Simulation summary

Compound & Case & Theory & Remark & Energy relative to O on the surface [eV] \\
\hline
oxygen interstitial in the subsurface region of PtSi(011) (Si-terminated) & axes b < a < c, 1.3 O atoms/nm², most stable site 2.37 to 4.73 Å deep & RPBE on rescaled rev-vdW-DF2 geometries & the same calculation in rev-vdW-DF2 missed its lab check on pure metals; reference state: metastable, as a structure with a displaced host atom lies lower & 2.34 \\
interstitial oxygen just below the Al/Ru-terminated (110) surface of RuAl & the most weakly bound atom of an adsorbed layer of 10.5 O atoms/nm² (8 per cell), with the others left on the surface, most stable site 2.15 to 4.3 Å deep & BEEF-vdW on rescaled rev-vdW-DF2 geometries & the same calculation in rev-vdW-DF2 missed its lab check on pure metals & 1.76 \\
interstitial O atom beneath the Pd(111) surface & the most weakly bound atom of an adsorbed layer of 5.0 O atoms/nm² (3 per cell), with the others left on the surface, most stable site up to 2.15 Å deep & r2SCAN+rVV10 on rescaled rev-vdW-DF2 geometries & the same calculation in rev-vdW-DF2 missed its lab check on pure metals & 0.99 \\